Calculated properties

AgCuAl3 (P3m1) by EAM (force field) -> C11 55.01 GPa, C12 94.17 GPa, C13 60.58 GPa, C33 120.1 GPa, C44 5.38 GPa
YAlO3 (yttrium monoaluminate) (R-3c) by DFT-PBEsol (remark: doubtful: the cell is unstable against strain in DFT) -> C11 133.0 GPa, C12 415.3 GPa, C13 95.65 GPa, C33 371.2 GPa, C44 107.7 GPa
KLiTa2O6 (R3) by SevenNet-0 (machine-learned potential) -> C11 99.23 GPa, C12 77.78 GPa, C13 38.85 GPa, C33 200.9 GPa, C44 -462.2 GPa, maximum phonon frequency at Γ (simulation cell) 921.1 1/cm
CdHgAsI (R3m) by DFT (LDA) (remark: doubtful: the cell is unstable against strain in DFT) -> C11 50.85 GPa, C12 62.98 GPa, C13 10.85 GPa, C33 33.89 GPa, C44 1.24 GPa
TiMoC (P3m1) by DFT-PBEsol (remark: doubtful: the cell is unstable against strain in DFT) -> C11 422.1 GPa, C12 160.1 GPa, C13 122.8 GPa, C33 413.6 GPa, C44 4.45 GPa
In (Fm-3m) by SevenNet-0 (machine-learned potential) -> C11 31.98 GPa, C12 29.36 GPa, C44 -0.27 GPa
Fe2CoNi (P4/mmm) by DFT-PBEsol (remark: doubtful: the cell is unstable against strain in DFT) -> C11 212.3 GPa, C12 233.2 GPa, C13 186.7 GPa, C33 252.4 GPa, C44 118.1 GPa
PdNi (P-6m2) by DFT-PBE -> C11 236.9 GPa, C12 137.8 GPa, C13 130.1 GPa, C33 271.2 GPa, C44 44.77 GPa, VRH Poisson's ratio 0.366
CdH2 (Fm-3m) by DFT (r2SCAN) (remark: doubtful) -> C11 39.14 GPa, C12 72.00 GPa, C44 -20.35 GPa
MgFeO2 (R-3m) by MACE-MPA-0 (machine-learned potential) -> C11 241.1 GPa, C12 122.2 GPa, C13 80.63 GPa, C33 279.6 GPa, C44 -21.01 GPa
KLiNb2O6 (R3) by SevenNet-0 (machine-learned potential) -> C11 93.58 GPa, C12 53.94 GPa, C13 25.27 GPa, C33 156.7 GPa, C44 -97.73 GPa, maximum phonon frequency at Γ (simulation cell) 873.6 1/cm
CoAl2 (I4/mmm) by EAM (force field) (remark: doubtful: it relaxed to a cell whose proportions differ from the given one's by over 8%) -> C11 41.93 GPa, C12 81.02 GPa, C13 66.77 GPa, C33 152.9 GPa, C44 35.65 GPa
LiSbSe2 (P4/nmm) by PBE+D3 (remark: doubtful: the cell is unstable against strain in DFT) -> C11 89.71 GPa, C12 37.63 GPa, C13 18.74 GPa, C33 63.26 GPa, C44 -3.04 GPa
PbSnSTe (R3m) by DFT-PBE (remark: doubtful: the cell is unstable against strain in DFT) -> C11 64.14 GPa, C12 29.91 GPa, C13 22.31 GPa, C33 39.80 GPa, C44 -5.45 GPa
CaAg4Bi2 (R-3m) by MACE-MPA-0 (machine-learned potential) -> C11 76.75 GPa, C12 39.88 GPa, C13 26.32 GPa, C33 65.80 GPa, C44 4.09 GPa
CaLa (Pm-3m) by PET-OMAD-S (machine-learned potential) -> C11 21.38 GPa, C12 21.81 GPa, C44 17.08 GPa